According to optB88-vdW on rev-vdW-DF2 geometries, an ordered monolayer of the carboxylic acid C12H25NO2 (R-COOH → RCOO* + ½ H2, R = 11-aminoundecyl) on Cu(111) (clean surface) (remark: not checked against measurements; a small difference, which magnifies errors) has an incremental reaction energy per added molecule (3.64 → 4.55 nm⁻², negative if exothermic) of -2.5 eV and an incremental reaction energy per added molecule (4.55 → 5.21 nm⁻², negative if exothermic) of -1.5 eV.

According to ωB97M-V//r2SCAN+rVV10, an inhibitor layer of diethyl sulfide (bound by Et2S → Et2S*) on amorphous HfO2 with 6.7 OH per nm² (1.19 nm² cell) (remark: r2SCAN+rVV10 missed its lab check on layers' densities and losses; one patch of a glass that a learned potential made; this layer may not form) has a reaction energy per additional molecule on increasing the coverage from 0 to 0.8 nm⁻² of -1.28 eV, a reaction energy per additional molecule on increasing the coverage from 0.8 to 1.7 nm⁻² of -0.72 eV and a reaction energy per additional molecule on increasing the coverage from 1.7 to 2.5 nm⁻² of -0.84 eV.